{"compound": "MgY3Ir2", "space_group": "P4/mmm", "system": "(110) slab, d_slab = 9.8 Å", "method": "HSE06", "density of states within about 0.2 eV of the Fermi level [states/eV per atom]": 0.588}
{"compound": "Ta5W4Al", "space_group": "P4/mmm", "system": "(110) slab, d_slab = 4.6 Å", "method": "r2SCAN+SOC", "density of states within about 0.2 eV of the Fermi level [states/eV per atom]": 1.167}
{"compound": "Ti5Pd3", "space_group": "P4/mmm", "method": "N12", "density of states within about 0.2 eV of the Fermi level [states/eV per atom]": 0.877}
{"compound": "Ta4Au", "space_group": "Fmmm", "system": "(001) slab, d_slab = 11.3 Å", "method": "PBEsol", "density of states within about 0.2 eV of the Fermi level [states/eV per atom]": 0.849}
{"compound": "La8Zn", "system": "(110) surface slab, ~8 Å thick ({100} of the parent cubic lattice)", "method": "mTASK", "density of states within about 0.2 eV of the Fermi level [states/eV per atom]": 0.939}
{"compound": "WMo2Si6", "space_group": "Fmmm", "system": "(001) slab, d_slab = 20.3 Å", "method": "HSE06", "density of states within about 0.2 eV of the Fermi level [states/eV per atom]": 0.179}
{"compound": "WRh8", "space_group": "I4/mmm", "method": "r²SCAN", "density of states within about 0.2 eV of the Fermi level [states/eV per atom]": 0.919}
{"compound": "Pt2NiCuAl6", "space_group": "Cm", "method": "r2SCAN+rVV10", "density of states within about 0.2 eV of the Fermi level [states/eV per atom]": 0.199}
{"compound": "LaRhGe2", "space_group": "Cmcm", "system": "(001) slab, d_slab = 4.3 Å", "method": "HISS", "density of states within about 0.2 eV of the Fermi level [states/eV per atom]": 0.639}
{"compound": "TiCoPtGa", "system": "(100) film, about 10 Å thick, with Al for the outermost Ga", "method": "r²SCAN", "density of states within about 0.2 eV of the Fermi level [states/eV per atom]": 0.695}
{"compound": "AuIn2Sn2Sb", "space_group": "R-3m", "system": "(11-20) slab, d_slab = 10.8 Å", "method": "r²SCAN", "remark": "doubtful", "density of states within about 0.2 eV of the Fermi level [states/eV per atom]": 0.492}
{"compound": "CaRuCuSi2", "system": "(100) film, about 8 Å thick", "method": "HSE06", "density of states within about 0.2 eV of the Fermi level [states/eV per atom]": 0.442}
{"compound": "CaMgNi2In4", "space_group": "Amm2", "system": "(010) slab, d_slab = 8.4 Å", "method": "HSE06", "density of states within about 0.2 eV of the Fermi level [states/eV per atom]": 0.425}
{"compound": "SrLaCoH6", "space_group": "F-43m", "system": "(110) slab, d_slab = 5.1 Å", "method": "PBEsol", "density of states within about 0.2 eV of the Fermi level [states/eV per atom]": 0.353, "spin polarisation near the Fermi level [%]": 24.63, "largest spin moment on one atom [μB]": 0.060}
{"compound": "Mg2PdSn2", "space_group": "I41/amd", "method": "r2SCAN+D3(BJ)-ATM", "density of states within about 0.2 eV of the Fermi level [states/eV per atom]": 0.194}
{"compound": "PdNi2B", "space_group": "Cmcm", "method": "optB88-vdW", "density of states within about 0.2 eV of the Fermi level [states/eV per atom]": 0.617}
{"compound": "Ti2NiAl", "space_group": "I4/mmm", "system": "(100) slab, d_slab = 8.2 Å", "method": "optPBE-vdW", "density of states within about 0.2 eV of the Fermi level [states/eV per atom]": 1.027}
{"compound": "YCu4Zn2", "space_group": "I4/mmm", "system": "(100) slab, d_slab = 9.5 Å", "method": "r²SCAN", "remark": "doubtful", "density of states within about 0.2 eV of the Fermi level [states/eV per atom]": 0.379}
{"compound": "VO", "space_group": "P4/nmm", "system": "(100) surface, 9.8 Å film", "method": "r²SCAN", "density of states within about 0.2 eV of the Fermi level [states/eV per atom]": 0.291}
{"compound": "BaInGe", "space_group": "P3m1", "method": "r²SCAN", "density of states within about 0.2 eV of the Fermi level [states/eV per atom]": 0.413, "mean Fermi velocity [10⁵ m/s]": 5.812}
{"compound": "Ru2NiGeSi2", "space_group": "P4/mmm", "method": "PBEsol", "density of states within about 0.2 eV of the Fermi level [states/eV per atom]": 0.353, "shear modulus (Hill average) [GPa]": 83.53, "Young's modulus (Hill average) [GPa]": 223.8, "elastic constant C11 [GPa]": 370.7, "elastic constant C12 [GPa]": 150.7, "elastic constant C13 [GPa]": 163.5}
{"compound": "CeAl", "system": "(110) surface slab, t ≈ 9 Å, outermost Ce atoms replaced with Y", "method": "PBEsol", "density of states within about 0.2 eV of the Fermi level [states/eV per atom]": 2.212, "spin polarisation near the Fermi level [%]": 42.11, "largest spin moment on one atom [μB]": 0.768}
{"compound": "Mg5In", "space_group": "Amm2", "system": "(100) surface, 9.7 Å film", "method": "HSE03", "remark": "doubtful", "density of states within about 0.2 eV of the Fermi level [states/eV per atom]": 0.399}
{"compound": "Pt3Ag", "space_group": "R-3m", "system": "(11-20) slab, d_slab = 4.1 Å", "method": "HSE06", "density of states within about 0.2 eV of the Fermi level [states/eV per atom]": 0.780}
{"compound": "CaRhSn2", "system": "(001) film, about 15 Å thick, with Pb for the outermost Sn", "method": "PBEsol", "density of states within about 0.2 eV of the Fermi level [states/eV per atom]": 0.508}
{"compound": "Y4RuCu3", "space_group": "P4/mmm", "system": "(110) surface, 7.2 Å film", "method": "PBEsol", "density of states within about 0.2 eV of the Fermi level [states/eV per atom]": 0.814}
{"compound": "Pd6CuAs", "space_group": "I4/mmm", "method": "PBEsol", "density of states within about 0.2 eV of the Fermi level [states/eV per atom]": 0.593, "shear modulus (Hill average) [GPa]": 48.77, "Young's modulus (Hill average) [GPa]": 134.8, "elastic constant C11 [GPa]": 256.7, "elastic constant C12 [GPa]": 128.5, "elastic constant C13 [GPa]": 181.6}
{"compound": "CoPt2Ni", "system": "(100) surface slab, ~9 Å slab cut parallel to {110} of the tetragonal parent structure, with Ru occupying the outermost Pt sites", "method": "r²SCAN", "density of states within about 0.2 eV of the Fermi level [states/eV per atom]": 0.767, "spin polarisation near the Fermi level [%]": -47.10, "largest spin moment on one atom [μB]": 2.313}
{"compound": "YAuSi", "space_group": "P-62m", "system": "(10-10) slab, d_slab = 6.0 Å", "method": "LDA", "density of states within about 0.2 eV of the Fermi level [states/eV per atom]": 0.571}
{"compound": "YCuSb2", "space_group": "P4/nmm", "system": "(100) slab, d_slab = 8.5 Å", "method": "PBEsol", "density of states within about 0.2 eV of the Fermi level [states/eV per atom]": 0.464}
{"compound": "BaCu2GaS4", "space_group": "I-42m", "system": "(100) slab, d_slab = 6.3 Å", "method": "PBEsol", "density of states within about 0.2 eV of the Fermi level [states/eV per atom]": 0.771}
{"compound": "VMo2B2", "space_group": "P4/mbm", "system": "(101) slab, d_slab = 5.5 Å", "method": "r2SCAN+SOC", "density of states within about 0.2 eV of the Fermi level [states/eV per atom]": 0.515}